r2SCAN+rVV10 gives the band of the bend of OH bonded to two Al (the 2nd highest in wavenumber of 7 such; 2 modes per cell) at the reacting site before the step O-H* + (O)2MoF4* → (O)3MoF3* + HF (earlier: MoF6 binds at O-H and loses F as HF, then the grafted group loses F as HF to another O-H) on hydroxylated (0001) surface of α-Al2O3 at a bridging OH coverage of 15.3 nm⁻² (1.4 nm² surface cell) (remark: such values missed their lab check in r2SCAN+rVV10) a harmonic wavenumber (intensity-weighted mean) of 956 cm-1 and a harmonic wavenumber with D in place of H of 750 cm-1. r2SCAN+rVV10 predicts that a bilayer of boron phosphide on MoSSe (S-Mo-Se from the bottom) in AbA Ca stacking (anion positions in capital letters, lowest plane first, strained to remove the lattice mismatch) (remark: not checked against measurements) has a theoretical band gap of 1.0 eV. r²SCAN gives N on O's site next to Zn on Ga's site in InGaZnO4 (P2/m) (with its cations ordered, on the O site with 2 Ga + 2 Zn neighbours at a mean 1.99 Å, net spin 2 μB at charge +2 and 1 μB at charge +1, in a metastable form at charge +1) (remark: one charge is never the lowest (negative U); such values missed their lab check) a relaxation energy (charge +2, from the geometry of charge +1) of 1.06 eV, a Huang Rhys factor (charge +2, from the geometry of charge +1) of 32, an effective phonon energy (charge +2, along the +2/+1 configuration coordinate) of 28 meV and an effective phonon energy (charge +1, along the +2/+1 configuration coordinate) of 28 meV. HSE06 predicts that the hydrogen–silicon complex (H_i–Si_La) in hexagonal La2O3 (charge +1, spin 1/2, about C1 symmetry, nucleus: La with 7 O at 2.33 to 2.80 Å and 1 H at 2.79 Å, with the most spin) (remark: hardly checked against measurements for such a metal; this charge is never the stable one; probably depends on the cell's size; the orbital term is left out, and may be large; the isotropic part lacks core polarization) has a principal ¹³⁹La hyperfine value (smallest in size) of 49.2 MHz, a principal ¹³⁹La hyperfine value (middle in size) of 51.0 MHz and a principal ¹³⁹La hyperfine value (largest in size) of 87.6 MHz. r2SCAN+rVV10 predicts that the ligand transfer F* + BCl3 → Cl* + BFCl2, which hands Cl to a top Sc atom (originally bonded to 5 F; already with 2 Cl in place of as many F) on ScF3(100) at its fivefold site (1.62 nm² cell) (remark: other bonds change too) has a zero-point correction to the reaction energy (from the separated reactants to the separated products) of 0.02 eV. transition-state theory on r2SCAN on r2SCAN+rVV10 geometries gives one Ne atom in amorphous-phase GeS2 (remark: not checked against measurements; a learned potential made the glass; uncertain by an order of magnitude or more; a real film may be far more permeable; in some cells the top is approximate, as no saddle converged, or the barrier is only a lower bound for its path) a log10 of the permeability in mol/(m s Pa) (dilute gas, 25 °C, median over 5 cells) of -18.5, a log10 of the permeability in mol/(m s Pa) (dilute gas, 200 °C, median over 5 cells) of -16.5 and a log10 of the permeability in mol/(m s Pa) (dilute gas, 400 °C, median over 5 cells) of -15.5. HISS predicts that an arsenic-for-oxygen substitution in c-In2O3 (total spin moment of 0 μB in the +3 charge state and 1 μB in the +2 charge state, with a metastable structure in the +3 charge state) (remark: it has rearranged away from the named sites; one charge is never the lowest (negative U); this method missed its lab check) has a transition level above valence band (+3/+2) of 2.67 eV and a transition level below conduction band (+3/+2) of 0.88 eV. r2SCAN+rVV10 predicts that the band of the O-H stretch of hydrogen-bonded OH bonded to Si (the highest in wavenumber of 3 such; one mode per cell) at the reacting site after the step O-H* + SiMe3(OMe) → O-SiMe2(OMe)* + CH4 on a-SiO2 (4.1 OH/nm²) (1.5 nm² surface cell) (remark: not checked against measurements; one small patch, and a learned potential made the glass; the product may have lower forms) has an infrared intensity (per cell, field normal to the surface) of 12 km/mol. transition-state theory with Eckart tunneling on PBE0-D3(BJ)//ωB97X-D3(BJ) gives the gas-phase reaction Ta(CH3)3Cl2 + N2H4 → Ta(NH2NH)(CH3)2Cl2 + CH4 (remark: the same calculation in ωB97M-V missed its lab check on rates) a log10 of the rate constant in cm³ molecule⁻¹ s⁻¹ (100 °C, high-pressure limit) of -18.0, a log10 of the rate constant in cm³ molecule⁻¹ s⁻¹ (200 °C, high-pressure limit) of -17.5, a log10 of the rate constant in cm³ molecule⁻¹ s⁻¹ (300 °C, high-pressure limit) of -17.2 and a log10 of the rate constant in cm³ molecule⁻¹ s⁻¹ (400 °C, high-pressure limit) of -16.9. HSE06 ΔSCF on r2SCAN+rVV10 geometries gives an N atom (in C6H18N3Sn; bonded to 2 C and Sn; one of 3 alike) of the adsorbed product of the step O-H* + Sn(NMe2)4 → O-Sn(NMe2)3* + HNMe2 on Ge(100)-(2×1) slab with one OH at the same end of every dimer in a row and one H at the opposite end (θ = 0.78 nm⁻²) (remark: not checked against measurements; the product may have lower forms) a core-level N 1s binding-energy shift (relative to N bonded to 2 C and Sn in gaseous Sn(NMe2)4) of -0.34 eV. r2SCAN+rVV10 on rev-vdW-DF2 geometries predicts that an ordered monolayer of the carboxylic acid C12H25NO2 (R-COOH → RCOO* + H*, R = 11-aminoundecyl, H* on a surface anion) on clean AlN(10-10) (4.32 × 10¹⁴ molecules/cm², 2 per cell) (remark: this kind of calculation missed its lab check; such changes were mostly too negative) has a change in work function on coating (the step in the vacuum level, with no band bending) of -0.94 eV. HSE06 on r2SCAN geometries gives Cr_Ga at the perfect basal screw dislocation in GaN (P63mc) (Burgers vector 1/3⟨11-20⟩, line along ⟨11-20⟩, core structure: shuffle set, in the middle of a six-membered ring, one defect per 12.7 Å of line) (remark: the same calculation in r2SCAN missed its lab check in Si) a binding energy to the dislocation (positive if they attract, Fermi level at mid-gap, charge 0 at the core and +1 in the bulk) of 0.66 eV, a binding energy to the dislocation (positive if they attract, charge +1) of 0.31 eV and a binding energy to the dislocation (positive if they attract, charge 0) of 1.07 eV. r²SCAN predicts that an O atom (neighbours Ga at 1.84 Å (which has 4 O), In at 2.09 Å (4 O), In at 2.15 Å (6 O); 3.58 Å from the defect) at an O vacancy holding one H (charge -1; as H on metal; the missing O was bonded to 4 In; nearest metals In at 2.0 Å, In at 2.1 Å, In at 2.3 Å, In at 2.4 Å and In at 3.8 Å) in a-In-Ga-O (cation ratio In:Ga = 1:1) (remark: such values missed their lab check; a learned potential made the glass; it may ionize in a larger cell; metals trap two of the electrons, and in HSE06 such forms are almost never as stable as charge +1) has a quadrupole coupling C_Q of ¹⁷O of 4.18 MHz and a field-gradient asymmetry η of 0.41. r2SCAN ΔSCF gives La on Zr's site next to a vacancy of O in HfZrO4 (Pc) (polar orthorhombic phase, Hf and Zr in alternate (001) planes, charge -3, on the O site with 2 Zr at 2.04 to 2.16 Å and 1 Hf at 2.13 Å, atom: Zr with 6 O at 2.11 to 2.35 Å, 2.1 Å from the defect) (remark: such values missed their lab check, which had only other elements) a core-level Zr 3d binding-energy shift (relative to the perfect crystal) of -2.66 eV, an initial-state part of the Zr 3d shift (relative to the perfect crystal) of -1.51 eV and a final-state (screening) part of the Zr 3d shift (relative to the perfect crystal) of -1.15 eV. DD-PBE0 on HSE06 geometries predicts that the yttrium–lanthanum complex (Y_Hf–La_Hf) in m-HfO2 (charge -1, spin 1/2, about C1 symmetry, nucleus: Y with 7 O at 2.15 to 2.46 Å, part of the defect, 2.17 Å from the atom with the most spin) (remark: this charge is never the stable one; the isotropic part lacks core polarization) has an isotropic ⁸⁹Y hyperfine coupling a of 7.66 MHz and an axial ⁸⁹Y hyperfine coupling b (A∥ = a + 2b) of -0.54 MHz. r2SCAN+rVV10//rev-vdW-DF2 predicts that the dissociation of adsorbed SiF2I2 into adsorbed SiF2I and I on the Si/Ti-terminated Ti5Si3(0001) surface (remark: the same calculation in rev-vdW-DF2 missed its lab check; run without spin, with rev-vdW-DF2's change with spin added; the program warned about an electronic state; it probably has a faster way to split) has an energy of the transition state relative to the gas-phase reactant of -2.56 eV. harmonic transition-state theory on optB88-vdW//rev-vdW-DF2 gives the reaction CH3CH2CH2C* → CH3CH2CHC* + H* on Mo/Si-terminated tetragonal MoSi2(110) (remark: the same calculation in rev-vdW-DF2 missed its lab check on barriers) a log10 of the forward rate constant in s⁻¹ (200 °C) of 7.4, a log10 of the forward rate constant in s⁻¹ (300 °C) of 8.5, a log10 of the forward rate constant in s⁻¹ (400 °C) of 9.3 and a log10 of the backward rate constant in s⁻¹ (300 °C, per site at unit coverages) of 10.0. rev-vdW-DF2//r2SCAN+rVV10 gives the reaction O-H* + SiH3(NiPr2) → O-SiH3* + HNiPr2 (first ligand exchange) on hydroxylated anatase TiO2(001) with 4.7 terminal OH/nm² (1.28 nm² supercell) (remark: not checked against measurements) an adsorption energy before reaction (negative if bound) of -0.81 eV, a reaction energy (from the separated reactants to the separated products) of -0.72 eV, a reaction energy (from the separated reactants to the adsorbed products, before desorption) of -1.06 eV and a desorption energy of the gaseous product of 0.34 eV. r2SCAN+rVV10 predicts that the band of the rock of CH3 bonded to N (the highest in wavenumber of 4 such; one mode per cell) at the reacting site before the step NMe2* → MeN=CH2* + H* (earlier: NMe2 is adsorbed alone) on Mo(110) with no preadsorbed species (1.1 nm² surface cell) (remark: such values missed their lab check in r2SCAN+rVV10) has a harmonic wavenumber of 1195 cm-1 and a harmonic wavenumber with D in place of H of 1061 cm-1. HSE06 predicts that B on Mg's site next to Sc on Mg's site in MgO (Fm-3m) (charge -1, spin 1/2, about Cs symmetry, nucleus: Sc with 6 O at 2.05 to 2.41 Å and 1 B at 2.38 Å, part of the defect, 2.38 Å from the atom with the most spin) (remark: transition-metal guests' couplings missed their lab check) has a principal ⁴⁵Sc hyperfine value (smallest in size) of 8.87 MHz, a principal ⁴⁵Sc hyperfine value (middle in size) of -11.5 MHz, a principal ⁴⁵Sc hyperfine value (largest in size) of -23.9 MHz and a core-polarization part of the isotropic ⁴⁵Sc hyperfine coupling of -22.6 MHz. r2SCAN+rVV10//rev-vdW-DF2 gives the reaction AlH(CH3)* → Al(CH3)* + H* on Al-terminated NiAl(100) (remark: the same calculation in rev-vdW-DF2 missed its lab check) an activation barrier from the adsorbed reactant of 0.46 eV. LC-ωPBE-D3(BJ)/SMD//B3LYP-D4 gives the aqueous cleavage of the Si-N bond of SiH(OH)2-NHSiH3 (a cluster model of silicon nitride) by two HF (3 further explicit waters, etchant at 1 mol/L, its parts already together, associative path) (remark: this method missed its lab check; ωB97M-V's Si-N barriers are far below those from measured etch rates) a Gibbs energy barrier at 25 °C (largest rise from the reactants or any minimum reached first) of 48.1 kJ/mol and a log10 of the Eyring rate per bond in s⁻¹ (25 °C, 1 mol/L of preassociated etchant) of 4.4. HSE06 predicts that the V_O + 2H defect close to the β-Ga2O3(-201)/amorphous SiO2 interface (1.0 Å on the β-Ga2O3 side of interface 1) (remark: one site in one model; the passivant doesn't stay bonded at the defect; its depth differs with its charge; this method missed its lab check) has a transition level above valence band of β-Ga2O3 (+2/0) of 3.69 eV. r²SCAN gives an O atom (neighbours Ga at 1.90 Å (which has 3 O), Ga at 1.92 Å (4 O), Ga at 1.95 Å (5 O); 6.61 Å from the defect) at an O vacancy (charge +1; the missing O was bonded to 4 Ga; nearest metals Ga at 1.8 Å, Ga at 2.0 Å, Ga at 2.2 Å, Ga at 2.4 Å and Ga at 3.0 Å) in a-Ga-Zn-O (cation ratio Ga:Zn = 5:1) (remark: not checked against measurements; a learned potential made the glass; this form is never the stable one in HSE06) an isotropic ¹⁷O hyperfine coupling of -94.0 MHz, a principal ¹⁷O hyperfine value (smallest in size) of -82.0 MHz, a principal ¹⁷O hyperfine value (middle in size) of -82.0 MHz and a principal ¹⁷O hyperfine value (largest in size) of -119 MHz. r2SCAN+rVV10 predicts that Zn-Si co-doped wurtzite AlN with 16.7% Zn and 16.7% Si on the cation sites ((0001) thin film, -3% epitaxial strain, one Al32Zn8Si8N48 SQS supercell, lowest unconstrained path found for ferroelectric switching of 48 f.u.) (remark: not checked against measurements) has a switching barrier of 99.2 meV per formula unit. r2SCAN on HSE06 geometries predicts that the lithium–beryllium complex (Li_i–Be_Ga) in β-Ga2O3 (charge +1, spin 1/2, on the Ga site with 4 O at a mean 1.84 Å, about Cs symmetry, nucleus: Ga with 5 O at 1.82 to 1.99 Å and 1 Li at 2.36 Å, 2.35 Å from the atom with the most spin) has a quadrupole coupling eQVzz/h of ⁶⁹Ga of 5.46 MHz and a net spin on the atom (in its Voronoi cell) of -0.002 electrons. PBEsol + Kubo-Greenwood predicts that amorphous Mo45Si30N25 (melt-quenched, atoms at rest) (remark: the same calculation in r2SCAN missed its lab check on glasses; quenched so fast that a real film may be bonded otherwise; a learned potential made the glass) has a residual resistivity of 230 μΩ cm. ωB97M-V/SMD//B3LYP-D4 predicts that the aqueous cleavage of the Si-Si bond of SiH2F-SiH3 (a cluster model of silicon) by OH⁻ with N(CH3)4⁺ (3 further explicit waters, etchant at 1 mol/L, its parts already together, associative path) (remark: this method missed its lab check; rough, as its top isn't a saddle) has a gas-phase electronic part of the Gibbs energy barrier at 25 °C of -54.3 kJ/mol, a continuum solvation part of the Gibbs energy barrier at 25 °C of 35.8 kJ/mol, a zero-point part of the Gibbs energy barrier at 25 °C of 2.9 kJ/mol, a thermal enthalpy part of the Gibbs energy barrier at 25 °C of 5.2 kJ/mol and an entropic (-TΔS) part of the Gibbs energy barrier at 25 °C of 37.8 kJ/mol. optB88-vdW//rev-vdW-DF2 predicts that CH3NH* dissociation to CH2NH* + H* over Si-terminated HfSi(210) (lattice constants b < c < a) (remark: not checked against measurements) has a reaction energy (each species adsorbed separately) of 0.17 eV. rev-vdW-DF2 gives SiH2I adsorbed on Ru/Si-terminated CsCl-type RuSi(110) precovered with 12.3 O per nm² (0.97 nm² cell) (remark: the surface itself rearranges; the layer rearranges into a lower form than its reference; an adsorbed state may be short-lived; the layer has a lower arrangement that the search missed; the search may have missed a lower arrangement of the layer; may include a further rebuilding of the surface) a shortest bond from adsorbate Si to surface Ru of 2.50 Å, a longest Si-H bond length within the adsorbate of 1.50 Å and a Si-I bond length within the adsorbate of 2.51 Å. HSE06 ΔSCF on r2SCAN geometries gives an O atom (neighbours Ga at 1.86 Å (which has 4 O), Ga at 1.94 Å (4 O), Zn at 2.10 Å (4 O), Zn at 2.25 Å (5 O); 2.4 Å from the defect) at an O vacancy holding one H (charge +1; as H on metal; the missing O was bonded to 1 Ga and 2 Zn; nearest metals Zn at 2.0 Å, Ga at 2.1 Å, Zn at 2.3 Å, Ga at 2.9 Å and Ga at 3.2 Å) in a-Ga-Zn-O (cation ratio Ga:Zn = 1:1) (remark: not checked against measurements; a learned potential made the glass; without the cell's charged background, about 0.2 eV higher per unit of positive charge) a core-level O 1s binding-energy shift (relative to its element's mean in the defect-free film) of 0.23 eV. LAK ΔSCF on r2SCAN geometries gives an In atom (neighbours O at 2.09, 2.17, 2.17, 2.20 and 2.22 Å; nearest metal Zn at 2.93 Å) in a-In-Zn-O (cation ratio In:Zn = 1:2) (quenched sample no. 7, free of defects) (remark: not checked against measurements; a learned potential made the glass) a core-level In 3d binding-energy shift (relative to its element's mean in the defect-free film) of 0.41 eV.